reaction Ni(iPr-amd)2* → Ni(CH3CH(CH3)NC(CH3)NC(CH3)CH3)(iPr-amd)* + H* on Ni-terminated δ-Ni2Si(100) (axes b < a < c), iPr-amd: N,N'-diisopropylacetamidinate by optB88-vdW//rev-vdW-DF2 (remark: the same calculation in rev-vdW-DF2 missed its lab check; the barrier may be too low, as DFT didn't follow the whole path) -> E_TS − E_IS, with the adsorbed reactant as initial state 0.97 eV, apparent activation energy relative to the gas-phase reactant -2.44 eV
bond scission of adsorbed CHCCHCCHCHO that gives CHCCHCCHCO* and H* on ruthenium (0001) by rev-vdW-DF2 (remark: this method missed its lab check) -> E_TS − E_IS, with the adsorbed reactant as initial state 0.07 eV, apparent activation energy relative to the gas-phase reactant -6.34 eV
surface decomposition of MoOBr* to MoBr* + O* on the Si termination of tetragonal-phase MoSi2(112) by RPBE//rev-vdW-DF2 -> E_TS − E_IS, with the adsorbed reactant as initial state 1.12 eV
the reaction NHN* → NH* + N* on Rh(211) by optB88-vdW//rev-vdW-DF2 (remark: the same calculation in rev-vdW-DF2 missed its lab check) -> E_TS − E_IS, with the adsorbed reactant as initial state 0.46 eV
bond scission of adsorbed CHCHCHCHCHCHCHCH that gives CHCHCHCHCHCHCCH* and H* on copper (111) by r2SCAN+rVV10//rev-vdW-DF2 (remark: the same calculation in rev-vdW-DF2 missed its lab check) -> E_TS − E_IS, with the adsorbed reactant as initial state 1.55 eV
the reaction acac* → CH3C(O)CHC(CH2)O* + H* on Mo(111), acac: acetylacetonate by rev-vdW-DF2 (remark: this method missed its lab check) -> E_TS − E_IS, with the adsorbed reactant as initial state 0.37 eV
AlF* → Al* + F* on NiAl(110) (Al/Ni termination) by RPBE//rev-vdW-DF2 -> E_TS − E_IS, with the adsorbed reactant as initial state 1.47 eV, apparent activation energy relative to the gas-phase reactant -0.45 eV
the reaction Co(PF2)(PF3)* → Co(PF2)* + PF3* on Al/Co-terminated CoAl(110) by RPBE//rev-vdW-DF2 (remark: the saddle has no imaginary mode on a rigid slab; an earlier saddle may be higher) -> E_TS − E_IS, with the adsorbed reactant as initial state 0.26 eV
splitting of chemisorbed H2O into adsorbed OH and a hydrogen adatom on Si-terminated C54-type TiSi2(111) by RPBE//rev-vdW-DF2 -> E_TS − E_IS, with the adsorbed reactant as initial state 0.56 eV, apparent activation energy relative to the gas-phase reactant 0.61 eV
HCN* → CH* + N* on the Mo/N-terminated β-Mo2N(001) surface by optB88-vdW//rev-vdW-DF2 (remark: the same calculation in rev-vdW-DF2 missed its lab check) -> E_TS − E_IS, with the adsorbed reactant as initial state 1.72 eV, apparent activation energy relative to the gas-phase reactant -0.58 eV
decomposition AlH(CH3)2Cl* → Al(CH3)2Cl* + H* over Al-terminated γ-TiAl(110) by optB88-vdW//rev-vdW-DF2 (remark: the same calculation in rev-vdW-DF2 missed its lab check; a bond is so stretched that an adsorbate may be little more than its pieces; the saddle has no imaginary mode on a rigid slab) -> E_TS − E_IS, with the adsorbed reactant as initial state 0.00 eV
the reaction SiI4* → SiI3* + I* on Co/Si-terminated CoSi(100) by RPBE//rev-vdW-DF2 (remark: an adsorbate has partly split; further bonds break past the saddle) -> E_TS − E_IS, with the adsorbed reactant as initial state 0.01 eV
surface decomposition of SiCl4* to SiCl3* + Cl* on the Si termination of NbSi2(10-12) by rev-vdW-DF2 (remark: this method missed its lab check) -> E_TS − E_IS, with the adsorbed reactant as initial state 0.45 eV, apparent activation energy relative to the gas-phase reactant 0.04 eV
reaction Ni(tmeda)Cl2* → Ni(tmeda)Cl* + Cl* on Ni/Si-terminated NiSi(111), tmeda: tetramethylethylenediamine by rev-vdW-DF2 (remark: this method missed its lab check; it probably has a faster way to split; further bonds break past the saddle) -> E_TS − E_IS, with the adsorbed reactant as initial state 0.11 eV, apparent activation energy relative to the gas-phase reactant -2.10 eV
bond scission of adsorbed WOCl that gives WCl* and O* on tungsten (110) by RPBE//rev-vdW-DF2 -> E_TS − E_IS, with the adsorbed reactant as initial state 0.90 eV
CHCHCH(ads) → C2H2(ads) + CH(ads) on TaSi2(10-12) with Si termination by r2SCAN+rVV10//rev-vdW-DF2 (remark: the same calculation in rev-vdW-DF2 missed its lab check; the surface itself rearranges) -> E_TS − E_IS, with the adsorbed reactant as initial state 1.04 eV
cyclo[CCHCHCHCHCH]* + * → cyclo[CCCHCHCHCH]* + H* over Ir(111) by rev-vdW-DF2 (remark: this method missed its lab check) -> E_TS − E_IS, with the adsorbed reactant as initial state 1.01 eV
H scission step AlH3(N(CH3)3)* → AlH2(N(CH3)3)* + H* on the (0001) facet of Co by r2SCAN+rVV10//rev-vdW-DF2 (remark: the same calculation in rev-vdW-DF2 missed its lab check; it probably has a faster way to split) -> E_TS − E_IS, with the adsorbed reactant as initial state 0.07 eV, apparent activation energy relative to the gas-phase reactant -2.98 eV
cyclo[CCCHCHCHCH]* to CCHCHCHCHC* over Si-terminated Mo3Si(110) by optB88-vdW//rev-vdW-DF2 (remark: the same calculation in rev-vdW-DF2 missed its lab check) -> E_TS − E_IS, with the adsorbed reactant as initial state 1.52 eV
the reaction HI* → H* + I* on Al/Sc-terminated Al3Sc(111) by rev-vdW-DF2 (remark: this method missed its lab check; the saddle is mainly another motion than the bond's breaking) -> E_TS − E_IS, with the adsorbed reactant as initial state 0.11 eV, apparent activation energy relative to the gas-phase reactant -0.43 eV
bond scission of adsorbed CH3CH that gives CH3C* and H* on platinum (111) by rev-vdW-DF2 (remark: this method missed its lab check) -> E_TS − E_IS, with the adsorbed reactant as initial state 0.17 eV
surface decomposition of AlCl3F* to AlCl3* + F* on the Al termination of Al3Ta(110) by rev-vdW-DF2 (remark: this method missed its lab check) -> E_TS − E_IS, with the adsorbed reactant as initial state 0.34 eV
formation of surface-bound cyclopentadiene (C5H6) and H from adsorbed cyclo[CH2CH2CHCHCH] on the Si termination of CoSi2(111) by optB88-vdW//rev-vdW-DF2 (remark: the same calculation in rev-vdW-DF2 missed its lab check) -> E_TS − E_IS, with the adsorbed reactant as initial state 0.66 eV
the reaction Ta(NH3)Br2* → Ta(NH2)Br2* + H* on N-terminated ε-TaN(10-11) by RPBE//rev-vdW-DF2 -> E_TS − E_IS, with the adsorbed reactant as initial state 0.99 eV
cyclo[CH(SiI2)CHCHCHCH]* → cyclo[CH(SiI)CHCHCHCH]* + I* on Ru/Si-terminated CsCl-type RuSi(110) by optB88-vdW//rev-vdW-DF2 (remark: the same calculation in rev-vdW-DF2 missed its lab check) -> E_TS − E_IS, with the adsorbed reactant as initial state 0.25 eV
the reaction OH* → H* + O* on Al-terminated θ-CuAl2(001) by r2SCAN+rVV10//rev-vdW-DF2 (remark: the same calculation in rev-vdW-DF2 missed its lab check) -> E_TS − E_IS, with the adsorbed reactant as initial state 0.89 eV
COH* ⟶ CO* + H* at the Si-terminated (011) facet of PtSi (lattice constants b < a < c) by RPBE//rev-vdW-DF2 (remark: the surface itself rearranges) -> E_TS − E_IS, with the adsorbed reactant as initial state 0.67 eV